Simulation summary

compound	space group	case	functional	remark	result
BCl$_3$/GaN(0001) with OH and H$_2$O on the top-layer Ga atoms in a 3:1 ratio	-	molecular adsorption, coverage 0.95 nm⁻²	r²SCAN+rVV10	the slab has an unscreened polarization field; the surface is metastable, as it has a lower form; at best metastable, as a reacted form is lower in r2SCAN+rVV10; a bond of the surface opens	shortest bond from adsorbate B to surface O 1.35 Å; shortest H···Cl hydrogen-bond distance (surface O-H donor) 2.02 Å; largest Δd(B-Cl) on adsorption 0.213 Å
hexagonal MgB$_2$	-	r²SCAN geometry	LAK + Boltzmann transport with a constant mean free path	the same calculation in r2SCAN missed its lab check	apparent carrier concentration from the magnitude of the mean Hall coefficient at 295 K 6.31 ×10²² cm⁻³; μ$_H$/λ at 295 K (mean free path λ in nm) 1.05 cm2/V·s
polar orthorhombic (Pca21) HfO2 with Ba on 3.12% of the cation sites and compensating vacancies on 1.56% of the O sites	-	(001) film at -2% biaxial strain, one quasi-random Hf31BaO63 cell, uniform polarization reversal with the polar and spacer layers swapping roles	GGA-PBEsol	the same calculation in r2SCAN+rVV10 missed its lab check; real films switch at far lower fields	forward-switching intrinsic E$_c$, from the steepest gradient of the energy–polarization path 16.2 MV/cm; intrinsic coercive field from the maximum slope of the switching path, backward 14.4 MV/cm
bare TiN(100)	-	C atom (bonded to 2 C, and to Ti of the surface; one of 2 alike) of intact adsorbed 3-hexyne, coverage 0.86 per nm²	r²SCAN on r²SCAN+rVV10 geometries	a bond of the surface opens	ground-state partial charge on C from Bader analysis -0.58 e; Bader charge of C with the core hole (hole charge included) -1.31 e; ΔN$_{Bader}$ of the adsorbate (core-hole state minus ground state, overestimates charge transfer) 0.74
N in place of one Si atom 3.4 Å below the Si/Ti-terminated TiSi(210) surface	-	axes b < c < a, N relaxes off the site	RPBE on rescaled rev-vdW-DF2 geometries	the same calculation in rev-vdW-DF2 missed its lab check on pure metals	ΔE for host + NH$_3$(g) → host with N in place of one Si + 3/2 H$_2$(g) + Si(s) 1.49 eV; seg. energy (ref. like site at depth 5.0 Å, negative favors this site) -0.33 eV
*BCl$_2$ → *BCl + *Cl on Ru(0001) predosed with boron to 23.6 atoms nm⁻²	-	1.02 nm² of surface per periodic cell	harmonic transition-state theory on r²SCAN+rVV10//rev-vdW-DF2	the same calculation in rev-vdW-DF2 missed its lab check on clean surfaces' barriers; the surface itself rearranges; the layer has a lower arrangement that the search missed; the barrier may be too high, as the path starts above the reactants' lowest state; the layer rearranges into a lower form than its reference; the search may have missed a lower arrangement of the layer	log10 of the backward rate constant in site⁻¹ s⁻¹ at 300 °C and unit coverages 2.4
substrate-free 1L 2H-MoTe$_2$ with one Pt adatom	-	-	HSE	the same atoms are lower as another defect; such sites, shapes and spins missed their lab check	total spin magnetisation (q = 0) 0.0 μB; Pt–Te bond length to the nearest neighbor (q = 0) 2.53 Å; Δz of Pt above the outermost atomic plane (q = 0) 1.18 Å; Bader partial charge on the Pt atom, cell charge 0 -0.51 e; total spin magnetisation (q = -1) 1 μB; Pt–Te bond length to the nearest neighbor (q = -1) 2.53 Å
Si$_{0.5}$Ge$_{0.5}$(100)-(2×1):H surface (initially one H per dimer atom) with HCl added at a coverage of 1.6 nm⁻²	-	recoil ejection of Cl from the surface, primary knock-on atom Cl in the topmost position, 1 Cl–Si bond to the slab, directed along the normal toward vacuum, 1.22 nm² cell, 0 K	r²SCAN molecular dynamics	not checked against measurements; from the kinematics of one elastic head-on hit from behind, so not a sputtering threshold	incident He ion energy E$_i$ at which T$_{max}$ reaches the recoil threshold 13.2 eV; incident Ne ion energy E$_i$ at which T$_{max}$ reaches the recoil threshold 5.22 eV; incident Ar ion energy E$_i$ at which T$_{max}$ reaches the recoil threshold 4.85 eV; incident Kr ion energy E$_i$ at which T$_{max}$ reaches the recoil threshold 5.78 eV; incident Xe ion energy E$_i$ at which T$_{max}$ reaches the recoil threshold 7.21 eV; minimum incident electron energy to transfer the threshold recoil energy 72.8 keV
monoclinic HfO$_2$	-	substitutional cobalt on the hafnium site (Co$_{Hf}$), M$_{tot}$ = 3 μ_B at q = +2, M$_{tot}$ = 2 μ_B at q = +1, metastable state at q = +2	HISS	the same atoms are lower as another defect; the spin is unsure; the host also self-traps holes; such values missed their lab check	vertical photoionisation energy for hole release from charge state +2 2.11 eV
Me3SiCl/Mo(110) (clean surface)	-	molecular adsorption, coverage 0.89 nm⁻²	rev-vdW-DF2	at best metastable, as a reacted form is lower in r2SCAN+rVV10	shortest bond from adsorbate Cl to surface Mo 2.65 Å
isolated neutral Ag–Tl atom pair	-	lowest-energy electronic solution found, interaction potential in units of the bare nucleus–nucleus Coulomb energy	scalar-relativistic r²SCAN	not checked against measurements	φ(r = 0.4 Å) 0.0613; φ(r = 0.45 Å) 0.0482; φ(r = 0.5 Å) 0.0386; φ(r = 0.6 Å) 0.0259; φ(r = 0.7 Å) 0.0175; φ(r = 0.8 Å) 0.0118
wurtzite AlN doped with 16.7% Lu on the cation sites	-	uniform switching path through layered-hexagonal, (0001) film, ε$_{biax}$ = +1%, one quasirandom Al$_{40}$Lu$_8$N$_{48}$ cell	DFT-LDA	the same calculation in r2SCAN+rVV10 missed its lab check; real films switch at far lower fields	forward-switching intrinsic E$_c$, from the steepest gradient of the energy–polarization path 26.4 MV/cm; intrinsic coercive field from the maximum slope of the switching path, backward 26.4 MV/cm
the product complex of the gas-phase ligand exchange Ir(acac)(CO)2 + SiH2I2 → IrI(CO)2 + SiH2IOC(CH3)(CHC(CH3)(O))	-	singlet; acac: acetylacetonate	ωB97X-D3(BJ)	-	length of the Ir–O bond that is cleaved in the reaction 3.59 Å; MBO(Ir–O) for the bond broken during the reaction 0.00; length of the Si–I bond that is cleaved in the reaction 3.81 Å; MBO(Si–I) for the bond broken during the reaction 0.05; r(Ir–I) for the bond made in the reaction 2.65 Å; Ir-I MBO (bond formed on reaction) 0.68
Cr on W's site in free-standing monolayer 2H-WS2	-	-	r²SCAN+rVV10	not checked against measurements	formation energy of the neutral defect, referenced to bcc Cr and bcc W 0.88 eV
Mo–Cl bond scission of MoCl* to Mo* + Cl* over the Si termination of Mo$_3$Si(110)	-	-	harmonic transition-state theory on r²SCAN+rVV10//rev-vdW-DF2	the same calculation in rev-vdW-DF2 missed its lab check on barriers	decadic logarithm of the forward rate coefficient in s⁻¹ at 200 °C 0.5; decadic logarithm of the forward rate coefficient in s⁻¹ at 300 °C 2.6; decadic logarithm of the forward rate coefficient in s⁻¹ at 400 °C 4.0; log10 of the backward rate constant in site⁻¹ s⁻¹ at 300 °C and unit coverages 11.6
a-In–Ga–Zn–O with cation ratio In:Ga:Zn = 5:1:6	-	O atom (bonded to 2 In, 1 Ga and 1 Zn; 2.96 Å from the defect) at interstitial H (charge -1; as H on metal; nearest metals Zn at 1.7 Å, Zn at 1.8 Å, Zn at 2.7 Å, Zn at 3.1 Å and Zn at 3.2 Å)	LAK on r²SCAN geometries	such values missed their lab check; a learned potential made the glass; usually not the lowest form at this charge	¹⁷O QCC (C_Q) -2.47 MHz
a-InGaZnO$_4$ (cooling rate 270 K/ps)	-	Zn atom (bonded to 5 O at 1.98 to 2.33 Å), undefected host, quenched structure no. 6	HSE06 on r²SCAN geometries	such values missed their lab check; a learned potential made the glass	⁶⁷Zn quadrupole coupling constant (C_Q) 33.6 MHz
amorphous Hf2Si2O5N2	-	reaction Hf-N + NH3 → Hf-NH2 + H-N of one molecule with one Hf-N bond, at one 2.33 Å bond picked as typical, with the attacked Hf bonded to 6 O and 1 N, and the leaving N to 1 Si and 3 Hf at angles of 90°, 101° and 114° to the bond, in the product	r²SCAN+rVV10	a learned potential made the glass; other bonds change too	Bader effective charge of the Hf being attacked 2.60 e; partial charge (Bader) on the leaving N -1.79 e; Bader charge on the N atom of the molecule -1.39 e; q$_{Bader}$(transferred H) 0.42 e
B(OEt)3 adsorbed on hydroxylated α-Al2O3(0001), with 15.3 bridging OH per nm²	-	molecular adsorption, coverage 0.73 nm⁻²	HSE06-D3//r²SCAN+rVV10	not checked against measurements	ΔE$_{ads}$ (negative means binding) -1.05 eV
Ru(0001)/bcc Ta(110) CSL heterointerface containing C	-	minimum-energy interstitial site, Γ = 1/(0.76 nm²), surface cells 6:5, twist θ = 19.5°, strain ε(Ta) = 0.2% and -1.8%	r²SCAN	not checked against measurements; an idealized interface, with no sites tried inside the Ta	solute trapping energy relative to an interstitial site in bulk Ru, negative if trapped -1.82 eV
CH$_3$C(CH$_2$)(CH$_3$)N(ads) on the mixed Mo–Si termination of tetragonal MoSi$_2$(110)	-	-	rev-vdW-DF2	this method missed its lab check	energy of formation from CH$_4$(g), NH$_3$(g) and H$_2$(g) 1.95 eV
gaseous MoPhCl5	-	name: pentachloro(phenyl)molybdenum	ωB97X-D3(BJ)	-	Mo–C interatomic distance (central atom to ligand) 2.140 Å; shortest centre–ligand Mo–Cl bond distance 2.259 Å; largest Mo–Cl separation between centre and ligand 2.318 Å; smallest C–Mo–Cl valence angle 77 deg; largest C–Mo–Cl bond angle 149 deg; Cl-Mo-Cl bond angle (min.) 80 deg
gas-phase dissociation ZrCl(NMe2) → Zr(NMe2) + Cl	-	-	B2GP-PLYP-D3(BJ)//ωB97X-D3(BJ)	not checked against measurements; a ground state's spin is unsure	bond dissociation energy at 0 K 5.27 eV
MgO	-	substitutional carbon on the oxygen site (C$_{O}$)	DD-RSH-CAM	the carriers may be the host's own; a charge may not be stable; a further charge may be stable	maximum stable charge state 6 e
adsorbed acetylacetonate decomposing to CH$_3$C(O)CHC(CH$_2$)O* + H* on an Ni/Si-terminated NiSi(111) slab	-	acac: acetylacetonate	harmonic transition-state theory on RPBE//rev-vdW-DF2	-	decadic logarithm of the forward rate coefficient in s⁻¹ at 200 °C 5.0; decadic logarithm of the forward rate coefficient in s⁻¹ at 300 °C 6.3; decadic logarithm of the forward rate coefficient in s⁻¹ at 400 °C 7.2; log10 of the backward rate constant in site⁻¹ s⁻¹ at 300 °C and unit coverages 4.9
cubic Rh	Fm$\bar{3}$m	one-dimensional strain normal to (111), laterally clamped	GGA-PBEsol	not checked against measurements; in r2SCAN an instability sets in before the peak	ideal strength with lateral strains fixed at zero (first peak in true stress) 44.6 GPa; engineering tensile strain at peak stress 21 %
gaseous NiCl2(NH3)	-	name: amminedichloronickel	ωB97M-V//ωB97X-D3(BJ)	-	weight of Ni-centered 3d orbitals in the relaxed anion's excess-electron orbital 90 %; weight of Cl-centered 3p orbitals in the relaxed anion's excess-electron orbital 8 %; root-mean-square (RMS) radius of the orbital occupied by the extra electron in the geometry-optimized anion 1.1 Å
gas-phase reaction Si(CH3)2(N(CH3)2)2 + SiH(OSiH3)3 → SiH(CH3)2(N(CH3)2) + Si(OSiH3)3(N(CH3)2)	-	second reactant: a molecular model of a hydride; surface modeled: silica	transition-state theory with Eckart tunneling on r²SCAN-D4//ωB97X-D3(BJ)	not checked against measurements	log₁₀ of the rate coefficient in cm³ molecule⁻¹ s⁻¹ at 100 °C in the high-pressure limit -31.1; log₁₀ of the rate coefficient in cm³ molecule⁻¹ s⁻¹ at 200 °C in the high-pressure limit -28.2; log₁₀ of the rate coefficient in cm³ molecule⁻¹ s⁻¹ at 300 °C in the high-pressure limit -26.3; log₁₀ of the rate coefficient in cm³ molecule⁻¹ s⁻¹ at 400 °C in the high-pressure limit -24.9
gas-phase ion-pair formation e⁻ + MgCpBr → MgBr⁺ + Cp⁻ + e⁻	-	-	ωB97M-V//ωB97X-D3(BJ)	not checked against measurements	0 K thermochemical threshold energy 9.37 eV
gaseous BiBr2	-	name: bismuth dibromide	CCSD(T)//ωB97X-D3(BJ)	not checked against measurements	vertical ionization energy 8.04 eV; adiabatic ionisation energy 8.06 eV; EA_vert 2.07 eV; adiabatic EA 2.52 eV; first VDE of the corresponding monoanion 3.48 eV
a-SiO$_2$ (4.1 OH/nm²)	-	In atom (in CH3In; bonded to C, and to 2 O of the surface) of the adsorbed product of the step O-H* + O-InMe2* → (O)2InMe* + CH4 (earlier: InMe3 binds at O-H and loses Me as CH4), coverage = 0.69/nm2	r²SCAN ΔSCF on r²SCAN+rVV10 geometries	not checked against measurements; one small patch, and a learned potential made the glass; the surface is metastable, as it has a lower form; the product may have lower forms	In 3d5/2 chemical shift with respect to In bonded to 3 C in trimethylindium (TMI) vapor 1.28 eV; initial-state part of the In 3d5/2 shift (relative to In bonded to 3 C in gaseous InMe3) 1.70 eV; final-state (screening) part of the In 3d5/2 shift (relative to In bonded to 3 C in gaseous InMe3) -0.42 eV
the gas-phase reaction Zn(acac)2(NCMe) → Zn(acac)2 + MeCN	-	NCMe: acetonitrile, acac: acetylacetonato	r²SCAN-D4//PBE0-D3(BJ)	not checked against measurements; a ligand is only loosely held	bond dissociation enthalpy at 298 K 21.2 kJ mol⁻¹